First-principles data

1. gaseous AlH(NEtMe2), name: (ethyldimethylamine)hydridoaluminium: B2GP-PLYP-D3(BJ)//ωB97X-D3(BJ) (remark: not checked against measurements; more diffuse functions might bind the anion more; the ion is at best metastable) VDE (fragmented anion, loosely held together) 0.22 eV
2. gaseous BCl2(OiPr), name: dichloro(isopropoxy)borane: B2GP-PLYP-D3(BJ)//ωB97X-D3(BJ) (remark: not checked against measurements; the ion is at best metastable) anion VDE 1.20 eV
3. gaseous Ni(CO)3(PMe3), name: tricarbonyl(trimethylphosphine)nickel: r2SCAN-D4//ωB97X-D3(BJ) (remark: not checked against measurements; the double hybrid and the other functionals disagree; the ion is at best metastable) anion VDE 0.69 eV
4. gaseous MoSF3, name: trifluorosulfidomolybdenum: B2GP-PLYP-D3(BJ)//ωB97X-D3(BJ) (remark: not checked against measurements; spin-contaminated) anion VDE 3.28 eV
5. gaseous Zr(MeCp), name: (methylcyclopentadienyl)zirconium: PBE0-D3(BJ)//ωB97X-D3(BJ) (remark: not checked against measurements) anion VDE 0.60 eV
6. gaseous Re(O)H, name: hydridooxorhenium: CCSD(T)//ωB97X-D3(BJ) (remark: not checked against measurements) anion VDE 1.66 eV
7. gaseous NiCl2(cod), name: dichloro(1,5-cyclooctadiene)nickel: PBE0-D3(BJ)//ωB97X-D3(BJ) (remark: not checked against measurements; the double hybrid and the other functionals disagree) anion VDE 2.55 eV
8. gaseous C2N2, name: cyanogen: ωB97M-V//ωB97X-D3(BJ) (remark: not checked against measurements) anion VDE 0.74 eV
9. gaseous AsH2(NEt2), name: (diethylamino)arsine: ωB97M-V//ωB97X-D3(BJ) (remark: not checked against measurements; spin-contaminated; the ion is at best metastable) anion VDE 1.01 eV
10. gaseous C2H5Cl, name: chloroethane: PBE0-D3(BJ)//ωB97X-D3(BJ) (remark: not checked against measurements; not a one-electron transition, so may not be a spectrum's first strong band) VDE (fragmented anion, loosely held together) 3.35 eV
11. gaseous Zr(NEt2)2, name: bis(diethylamido)zirconium: PBE0-D3(BJ)//ωB97X-D3(BJ) (remark: not checked against measurements) anion VDE 0.32 eV
12. gaseous Ni(CO)3(SMe2), name: tricarbonyl(dimethyl sulfide)nickel: ωB97M-V//ωB97X-D3(BJ) (remark: not checked against measurements) VDE (fragmented anion, loosely held together) 1.25 eV
13. gaseous Co(NO), name: nitrosylcobalt: B2GP-PLYP-D3(BJ)//ωB97X-D3(BJ) (remark: not checked against measurements; not a one-electron transition, so may not be a spectrum's first strong band) anion VDE 1.54 eV
14. gaseous FeCl2(CO)3, name: tricarbonyldichloroiron: r2SCAN-D4//ωB97X-D3(BJ) (remark: not checked against measurements) anion VDE 3.61 eV
15. gaseous CHF2Br, name: bromodifluoromethane: PBE0-D3(BJ)//ωB97X-D3(BJ) (remark: not checked against measurements; not a one-electron transition, so may not be a spectrum's first strong band) VDE (fragmented anion, loosely held together) 3.63 eV
16. gaseous RuI, name: ruthenium monoiodide: ωB97M-V//ωB97X-D3(BJ) (remark: not checked against measurements; not a one-electron transition, so may not be a spectrum's first strong band; probably a little low, as the bonds to iodine come out too short) anion VDE 1.47 eV
17. gaseous n-C3F7I, name: heptafluoro-1-iodopropane: B2GP-PLYP-D3(BJ)//ωB97X-D3(BJ) (remark: not checked against measurements; spin-contaminated) anion VDE 3.07 eV
18. gaseous ClCN, name: cyanogen chloride: B2GP-PLYP-D3(BJ)//ωB97X-D3(BJ) (remark: not checked against measurements) anion VDE 3.87 eV
19. gaseous Os(OH)4, name: tetrahydroxoosmium: r2SCAN-D4//ωB97X-D3(BJ) (remark: not checked against measurements) anion VDE 2.53 eV
20. gaseous RhCl(NH2), name: amidochlororhodium: ωB97M-V//ωB97X-D3(BJ) (remark: not checked against measurements) anion VDE 2.51 eV
21. gaseous Mo(NtBu)(OH)2, name: (tert-butylimido)dihydroxomolybdenum: B2GP-PLYP-D3(BJ)//ωB97X-D3(BJ) (remark: not checked against measurements; spin-contaminated) anion VDE 1.24 eV
22. gaseous Fe(CO)3(SMe2), name: tricarbonyl(dimethyl sulfide)iron: B2GP-PLYP-D3(BJ)//ωB97X-D3(BJ) (remark: not checked against measurements; spin-contaminated) anion VDE 1.32 eV
23. gaseous Fe(CO)4(PH3), name: tetracarbonyl(phosphine)iron: PBE0-D3(BJ)//ωB97X-D3(BJ) (remark: not checked against measurements) VDE (fragmented anion, loosely held together) 2.95 eV
24. gaseous IrO2I, name: iododioxoiridium: ωB97M-V//ωB97X-D3(BJ) (remark: not checked against measurements; spin-contaminated; probably a little low, as the bonds to iodine come out too short) anion VDE 3.05 eV
25. gaseous Fe(acac), name: (acetylacetonato)iron: PBE0-D3(BJ)//ωB97X-D3(BJ) (remark: not checked against measurements) anion VDE 0.65 eV
26. gaseous Fe(O2CH), name: (formato)iron: r2SCAN-D4//ωB97X-D3(BJ) (remark: not checked against measurements) anion VDE 1.48 eV
27. gaseous ReH2, name: rhenium dihydride: CCSD(T)//ωB97X-D3(BJ) (remark: not checked against measurements) anion VDE 1.42 eV
28. gaseous SeMe(NCO), name: (isocyanato)(methyl)selenium: ωB97M-V//ωB97X-D3(BJ) (remark: not checked against measurements; spin-contaminated) anion VDE 3.19 eV
29. gaseous P(NH2), name: amidophosphorus: r2SCAN-D4//ωB97X-D3(BJ) (remark: not checked against measurements) anion VDE 0.54 eV
30. gaseous HfEtCl, name: chloro(ethyl)hafnium: CCSD(T)//ωB97X-D3(BJ) (remark: not checked against measurements; spin-contaminated) anion VDE 0.94 eV
31. gaseous (CF3)2C=CH2, name: hexafluoroisobutene: r2SCAN-D4//ωB97X-D3(BJ) (remark: not checked against measurements) anion VDE 1.06 eV
32. gaseous Ru(dmae), name: (2-dimethylaminoethoxo)ruthenium: r2SCAN-D4//ωB97X-D3(BJ) (remark: not checked against measurements; not a one-electron transition, so may not be a spectrum's first strong band) anion VDE 0.78 eV